Computed values

CsSrNpCl<sub>6</sub> (P-31c) was studied in r²SCAN+U, where its site moments (Np) equals 3.70 μB.
Within r2SCAN meta-GGA, CsIrHF<sub>6</sub> (P1) is found to have a site moments (Ir) of 0.48 μB.
Y<sub>4</sub>CoRu (C2/c) was studied in r2SCAN meta-GGA, where its site moments (Co) equals -1.06 μB and its site moments (Ru) equals 0.07 μB.
TiNbMn<sub>2</sub> (Fm-3m) was studied in r2SCAN meta-GGA, where its site moments (Ti) equals -0.43 μB, its site moments (Nb) equals -0.31 μB and its site moments (Mn) equals 0.82 μB.
Within r2SCAN meta-GGA, Zr8Mn (I4/mmm) is found to have a site moments (Mn) of 4.16 μB.
Within r2SCAN meta-GGA, Mn<sub>2</sub>TiS<sub>4</sub> (Imma) is found to have a site moments (Ti) of 0.10 μB.
Within r2SCAN meta-GGA, Ni9RhPt2 (P4/mmm) is found to have a site moments (Rh) of 0.89 μB and a site moments (Pt) of 0.35 μB.
cesium hexachlorouranate(IV) (Cs2UCl6) (P-3m1, trigonal) was studied in r²SCAN+U, where its site moments (U) equals 1.88 μB.
ScHfInAl (P4mm) was studied in r2SCAN meta-GGA, where its site moments (Sc) equals 0.36 μB.
CrPd<sub>14</sub>As (Amm2) was studied in r2SCAN meta-GGA, where its site moments (Cr) equals 3.27 μB and its site moments (As) equals -0.04 μB.
calcium bismuth manganese oxide (CaBiMnO5) (P21/c) was studied in r²SCAN+U, where its site moments (Mn) equals 1.54 μB.
Within r2SCAN meta-GGA, Fe<sub>4</sub>Ni<sub>3</sub>Pd (Pmma) is found to have a site moments (Pd) of 0.30 μB.
Zr<sub>8</sub>FeRh<sub>3</sub> (C222) was studied in r2SCAN meta-GGA, where its site moments (Fe) equals 2.44 μB.
Within r2SCAN meta-GGA, Fe<sub>5</sub>IrPt<sub>2</sub> (I4/mmm) is found to have a site moments (Ir) of 0.83 μB and a site moments (Pt) of 0.45 μB.
Ta<sub>4</sub>FeGe<sub>3</sub> (I4/mcm) was studied in r2SCAN meta-GGA, where its site moments (Fe) equals 2.84 μB.
PuAsOSe<sub>2</sub> (Pccm) was studied in r2SCAN meta-GGA, where its site moments (Pu) equals 4.21 μB.
Within r2SCAN meta-GGA, HfTiMn (Imma) is found to have a site moments (Hf) of -0.62 μB, a site moments (Ti) of -0.76 μB and a site moments (Mn) of 3.13 μB.
PaFe<sub>3</sub>B (Pm-3m) was studied in r2SCAN meta-GGA, where its site moments (Pa) equals -0.64 μB, its site moments (Fe) equals 1.05 μB and its site moments (B) equals -0.10 μB.
Tl<sub>3</sub>CrNp<sub>2</sub>Te<sub>6</sub> (C2/m) was studied in r²SCAN+rVV10, where its site moments (Cr) equals 3.39 μB and its site moments (Np) equals 3.80 μB.
Within r²SCAN+U, Pb2CrF7 (P21/c) is found to have a site moments (Cr) of 2.39 μB.
Ni<sub>2</sub>IrGa (F-43m) was studied in r2SCAN meta-GGA, where its site moments (Ir) equals 0.25 μB.
AgCrCl<sub>6</sub> (C2/m) was studied in r²SCAN+U+rVV10, where its site moments (Ag) equals -0.13 μB and its site moments (Cr) equals 2.64 μB.
La<sub>2</sub>YSn<sub>2</sub> (P4/mbm) was studied in r2SCAN meta-GGA, where its site moments (La) equals 0.08 μB and its site moments (Y) equals 0.13 μB.
Within r2SCAN meta-GGA, Rb<sub>2</sub>CdPuO<sub>6</sub> (Fm-3m) is found to have a site moments (Pu) of 1.16 μB and a site moments (O) of 0.09 μB.